Calculated properties

Compound & Space group & System & Method & Remark & Mean electron mass [electron masses] & lab value \\
\hline
HfMgO$_3$ & P4mm & - & DFT (r2SCAN) & - & 0.42 & - \\
Zn$_2$Mg$_2$HgSeTe$_4$ & Cm & -1% biaxial strain in the (010) plane & DFT (PBEsol) & - & 0.07 & - \\
In$_2$Ca$_2$SrAs$_4$ & P1 & P1 order & DFT (r2SCAN) & - & 0.32 & - \\
wurtzite MgTe & P63mc & - & DFT (r2SCAN) & - & 0.19 & - \\
Al$_2$Si$_2$O$_7$ & Fd-3m & - & DFT (r2SCAN) & - & 0.39 & - \\
MgBr$_2$ & I-42d & - & GAM & - & 0.37 & - \\
HgLi$_2$GeS$_2$Se$_2$ & Fmm2 & +1% biaxial strain in the (001) plane & DFT (PBEsol) & - & 0.16 & - \\
TaAuBr$_6$ & R-3 & at 2 GPa & DFT (PBEsol) & - & 0.94 & - \\
NbNaO$_3$ & P4mm & +3.6% shear strain between [001] and [110] & DFT (r2SCAN) & - & 0.51 & - \\
MgY2SiO6 & R-3 & - & DFT (PBEsol) & - & 1.40 & - \\
2H-AlAgO$_2$ & - & +2.25% shear strain between [0001] and [11-20] & GLLB-SC & - & 0.53 & - \\
Zn$_7$S$_3$Se$_4$ & Imm2 & -0.5% biaxial strain in the (001) plane & DFT (r2SCAN) & - & 0.15 & - \\
P$_3$Cl$_{14}$Br & I4/m & - & hybrid DFT (HSE06) & - & 0.67 & - \\
AlNa$_2$BSe$_4$ & I-4 & - & DFT (r2SCAN) & - & 0.24 & - \\
RhKSe$_2$ & R-3m & +1% uniaxial strain along [0001] & mBJ & - & 0.44 & - \\
NbTaSr$_2$N$_2$O$_4$ & P4cc & - & DFT (PBEsol) & - & 0.52 & - \\
Sn$_2$S$_3$Se & P-1 & -2.4% biaxial strain in the (001) plane & rev-vdW-DF2 & doubtful & 0.34 & - \\
beta-PbO & Pbcm & +0.8% uniaxial strain along [001] & rev-vdW-DF2 & - & 0.32 & - \\
GaAlLi$_2$K$_4$P$_4$ & I222 & -1.5% biaxial strain in the (001) plane & DFT (PBEsol) & - & 0.73 & - \\
GaCuBeTe$_3$ & Cc & - & DFT (r2SCAN) & - & 0.28 & - \\
TiSOCl$_6$ & P-1 & - & SOGGA11 & doubtful & 3.52 & - \\
KTlO & C2/m & - & WC & - & 0.38 & - \\
C8H26Al2N4 & P-1 & at 3 GPa & vdW-DF & - & 1.24 & - \\
HgCd$_4$S$_2$Te$_3$ & Cm & - & WC & doubtful: the gap is so narrow that the bands may be inverted & 0.04 & - \\
VSc$_2$PO$_8$ & I-4m2 & - & hybrid DFT (HSE06) & - & 1.53 & - \\
Zn$_4$CdSe$_3$Te$_2$ & Cm & +0.8% biaxial strain in the (001) plane & DFT-LDA & - & 0.06 & - \\
N$_3$I & Cmc2$_1$ & at 4 GPa & DFT-LDA & - & 2.10 & - \\
Al$_4$BaO$_7$ & C2/c & +3.6% uniaxial strain along [001] & DFT (r2SCAN) & - & 0.43 & - \\
HfLi$_2$Br$_6$ & P-31m & - & TASK & doubtful & 3.42 & - \\
rock salt CaO & - & -2.4% biaxial strain in the (110) plane & DFT (PBEsol) & - & 0.54 & unstrained CaO (phase not stated): electron mass = 0.68 m_e (700 to 800 K, polaron, Hall mobility) \\
Zn$_4$PbTe$_5$ & I-4m2 & - & AM05 & - & 0.26 & - \\
PbAl$_2$MgO$_6$ & R3 & - & optPBE-vdW & - & 0.33 & - \\